intermetallic Sc2Os (001) [#139]
functional: GGA-PBE
surface energy: 0.77 J/m2